Simulation summary

formula, symmetry, system, method, WF [eV]
(0 0 1) monoclinic molybdenum tetraphosphide surface, "C2/c, no. 15", slab thickness = 5.4 Å, PBEsol, 5.0